Simulation summary

## amorphous InGaZnO4, O atom (bonded to 3 In and 1 Ga; 2.81 Å from the defect) at an O vacancy holding two H (charge 0; as two H on metals; the missing O was bonded to 2 In and 1 Zn; nearest metals In at 2.0 Å, In at 2.4 Å, Zn at 3.2 Å, Ga at 3.3 Å and Ga at 3.6 Å)
r²SCAN results
remark: not checked against measurements; a learned potential made the glass; with the core hole its sign may differ
initial-state chemical shift of the O 1s binding energy from its mean in the defect-free film: 0.11 eV
initial-state O 1s core-level shift (CLS) from the same atom's binding energy in the pristine structure: -0.01 eV

## Mg at the Σ9 (221)[1-10] symmetric tilt grain boundary in fcc Cu, substituting for Cu, 2.61 solute atoms per nm²
r²SCAN results
shortest Mg–Cu interatomic distance: 2.43 angstrom
Bader charge q_B of the Mg impurity: 1.59 e
extra boundary-normal displacement of the grains compared with the clean boundary (positive = expansion): 0.07 angstrom

## CH3-functionalized a-SiO2 with 4.1 Si-CH3 sites per nm², C atom (in C2H4O2; bonded to 3 H and C) of reacted acetic acid (turned into C3H7O2 (with CH3 from the slab, on Si)), coverage 0.69 per nm²
r2SCAN+rVV10 results
remark: one small patch, and a learned potential made the glass; other products may be lower
bond length d(C-H): 1.09 angstrom
C-C bond distance: 1.51 angstrom
z coordinate relative to the highest non-hydrogen atom of the slab without adsorbate: 0.7 angstrom

## Si(111) with one H on each top Si atom, etch step (*Si)SiF3 + HF(g) + HF(g) → *SiH + HF(g) + SiF4(g) (HF breaking the last Si-Si back bond, with a second HF as the proton's relay; once the site has reacted with 2 HF), 1.15 nm² cell
transition-state theory on HSE06-D3(BJ)//r2SCAN+rVV10 results
remark: r2SCAN+rVV10 missed its lab check on barriers
log10(k/s⁻¹) from the adsorbed state at 25 °C: -17.9
log10(k/s⁻¹) from the adsorbed state at 250 °C: -5.1
log10(k/s⁻¹) from the adsorbed state at 600 °C: 1.7

## single Hf atom adsorbed on Ru(0001)
transition-state theory on r2SCAN+rVV10 results
remark: this method missed its lab check on barriers; the program warned about an electronic state
single-path hopping rate in the most favourable direction at 25 °C: 290000 s⁻¹
single-path hopping rate in the most favourable direction at 100 °C: 6.7e+06 s⁻¹
single-path hopping rate in the most favourable direction at 250 °C: 2.4e+08 s⁻¹
single-path hopping rate in the most favourable direction at 400 °C: 1.8e+09 s⁻¹

## free-standing (110) slab of tetragonal (P42/nmc) HfO2 with 8 cation layers, indexed on a 3.6 × 3.6 × 5.2 Å cell, bare
r2SCAN+rVV10 results
remark: not checked against measurements; it may have no barrier to the lower form; only metastable
mean cation Bader charge Q_B in cation layer 1 from the surface, averaged over the upper and lower faces: 2.59 e
mean cation Bader charge Q_B in cation layer 2 from the surface, averaged over the upper and lower faces: 2.66 e
mean cation Bader charge Q_B in cation layer 3 from the surface, averaged over the upper and lower faces: 2.67 e
mean cation Bader charge Q_B in cation layer 4 from the surface, averaged over the upper and lower faces: 2.67 e

## OH adsorbed on Pt(111), 1.29 nm² cell
optB88-vdW//rev-vdW-DF2 results
remark: at best metastable in rev-vdW-DF2; lies above a mixture of thinner and denser layers in rev-vdW-DF2
average formation energy per adsorbate at a coverage of 4.7 nm⁻², relative to gas-phase H2O and H2: 0.46 eV

## decomposition of SiCl3CH3* into CH3* + SiCl3* on the Si-terminated (021) facet of TiSi2 in the C49 structure (cell axes a < c < b)
r2SCAN+rVV10//rev-vdW-DF2 results
remark: not checked against measurements
ΔE_rxn (species adsorbed separately): -0.84 eV

## Mo(110), with half a layer of O in threefold hollows (2×1), C atom (in C2F3O2; bonded to 2 O and C) of reacted CF3COOH (split into C2F3O2 (on Mo) and H (on Mo)), coverage 0.89 per nm²
PBEsol ΔSCF on r2SCAN+rVV10 geometries results
remark: not checked against measurements; other products may be lower
C 1s XPS chemical shift vs. C bonded to 2 O and C in CF3COOH vapor with the adsorbate-free substrate's work function added: -3.74 eV

## dissociation of adsorbed CH3CHO into adsorbed CH3CO and H on the Al/Rh-terminated RhAl(110) surface
RPBE//rev-vdW-DF2 results
intrinsic activation energy of the surface step, from the adsorbed reactant: 0.37 eV
transition-state energy relative to the gas-phase reactant: 0.28 eV

## S_Al in the surface plane of γ-TiAl(110) (Al termination), indices of the four-atom cell
r2SCAN+rVV10 on rescaled rev-vdW-DF2 geometries results
remark: the same calculation in rev-vdW-DF2 missed its lab check on pure metals; the slab may have a lower magnetic state
ΔE for host + H2S(g) → host with S replacing one Al + H2(g) + Al(s): -1.49 eV
impurity segregation energy, E(this site) − E(same site type 5.5 Å deep): -1.86 eV

## Ru_4/α-Al2O3(0001) (clean surface), lowest form found, unreacted with the surface
r2SCAN+rVV10 results
remark: this method missed its lab check; the flat form isn't level
island binding energy per atom with respect to well-separated adatoms (> 0 if bound): 2.06 eV
dissociation energy for loss of one atom as an isolated adatom: 3.14 eV
energy per atom relative to the bulk metal: 2.76 eV
per-atom atomization energy of the supported cluster, to free atoms and the bare surface: 3.91 eV
energy required to break up into separate 2- and 2-atom clusters on the surface: 3.45 eV